Computed values

LaZn3Si2 (space group P6/mmm) was studied in r²SCAN, where its density of states within about 0.4 eV of the Fermi energy equals 0.435 states/eV per atom.
Ba$_2$GeSe$_2$TeS (space group Pm) was studied in RPBE (remark: doubtful: it includes the strain energy of another functional's geometry), where its E$_f$ equals -1.25 eV per atom.
A Pb-for-Li substitution (site 1 of 2) in Li$_2$NbBiO$_6$ (space group R3) (1 out of 14) was studied in PBEsol, where its a equals 5.400 angstrom, its lattice parameter c equals 14.35 angstrom, its average of the 6 shortest interatomic distances from the doping site equals 2.258 angstrom and its volume change per atom equals 2.285 %.
Within PBE, a thin film exposing the (010) face of CoNiSi$_2$ (about 12 Å thick, orientation given in the ordered crystal's axes, with ruthenium in place of the outermost cobalt) is found to have a density of states within about 0.2 eV of the Fermi energy of 0.381 states/eV per atom.
Within PBEsol, an As-for-P substitution (site 1 of 2) in CaFeP$_2$O$_7$ (space group P$\bar{1}$) (1 out of 8) is found to have a total spin magnetic moment of the cell of 16 μB and a largest single-site spin moment (m$_{max}$) of 3.376 μB.
The (001) surface plane of orthorhombic TiNiSi (space group Pnma) (13.9 Å thick) was studied in PET-OMat-S (machine-learned potential), where its specific surface energy equals 2.40 J/m².
Within PBE, the (110) surface of Ru2ZnSi (space group P4/mmm) (6.2 Å film) (remark: doubtful: it includes the strain energy of another functional's geometry) is found to have a specific surface energy of 1.81 J/m².
Within PBE, the (010) surface plane of GaAlSb$_2$ (space group Cm) (6.6 Å thick) is found to have a nearest-neighbor distance averaged over all atoms of 2.689 angstrom, a slab thickness between the outermost nuclei of 4.938 angstrom and a minimum interatomic distance of 2.674 angstrom.
Within optB88-vdW, a neutral Sn-on-S antisite defect in MgSn$_2$SSe$_2$ (space group P$\bar{3}$m1) (24-atom cell, μ$_i$ = μ$_i$(pure element)) (remark: doubtful: it includes the strain energy of another functional's geometry) is found to have a formation enthalpy of 2.87 eV.
Within PBEsol, GaAlNAs (space group P3m1) (remark: doubtful: it includes the strain energy of another functional's geometry) is found to have an E$_f$ of -0.34 eV per atom.
MgCd$_2$Cl$_6$ (space group P$\bar{3}$1m) was studied in PBE0 (remark: doubtful: it includes the strain energy of another functional's geometry), where its mixing enthalpy with respect to P$\bar{3}$m1 MgCl$_2$ and P$\bar{3}$m1 CdCl$_2$ equals 5.775 meV atom⁻¹.
A sheet of CoCl2 (space group P-3m1) (3 layers) was studied in rev-vdW-DF2, where its energy of cleavage equals 0.25 J/m².
Pt4RuIrNi2Si8 (space group Cm) was studied in LDA, where its density of states within about 0.4 eV of the Fermi energy equals 0.269 states/eV per atom.
Within rVV10, a sheet of Pb5SnO6 (space group Pm) (1 layer) is found to have a reciprocal of the direction-averaged inverse hole effective mass of 6.334 m_e.
The (10$\bar{1}$1) surface plane of corundum-type indium oxide (6.9 Å thick) was studied in PBE, where its nearest-neighbor distance averaged over all atoms equals 2.127 angstrom, its slab thickness between the outermost nuclei equals 4.757 angstrom and its minimum interatomic distance equals 2.079 angstrom.
Within LDA, the (101) surface plane of Na$_2$Au (space group I4/mcm) (11.0 Å thick) is found to have an E$_{vac}$ − E$_F$ of 3.04 eV.
Within PBE, the (010) surface of orthorhombic PtSi (space group Pnma) (9.0 Å film) (remark: doubtful: it includes the strain energy of another functional's geometry) is found to have a specific surface energy of 1.43 J/m².
A Cl-for-O substitution (3-fold site) in manganite (HMnO$_2$) (1 out of 16) was studied in r2SCAN+rVV10, where its total spin magnetic moment of the cell equals 0.994 μB and its largest single-site spin moment (m$_{max}$) equals 3.893 μB.
Within HSE06, ZrSn$_3$Se$_8$ (space group P$\bar{3}$m1) is found to have a theoretical lowest direct band-gap energy E$_{dir}$ of 0.873 eV.
Within PBEsol, InGa2Al2As5 (space group R3m) is found to have an a of 4.075 angstrom and a lattice parameter c of 49.99 angstrom.
A neutral Sn-on-Ge antisite defect in Si$_2$GeSn (space group R3m) (52-atom cell, μ$_i$ = μ$_i$(pure element)) was studied in PBE, where its formation enthalpy equals 0.12 eV.
The (111) surface of fcc Ir (space group Fm-3m) (6.7 Å film) was studied in MEAM (force field), where its specific surface energy equals 2.84 J/m².
The (110) surface plane of chalcopyrite magnesium silicon arsenide (8.4 Å thick) was studied in r2SCAN+rVV10 (remark: doubtful: it includes the strain energy of another functional's geometry), where its specific surface energy equals 0.85 J/m².
Within r2SCAN+D3(BJ), PAsO$_4$ (space group Pnma) is found to have a reciprocal of the direction-averaged inverse hole effective mass of 3.458 m_e.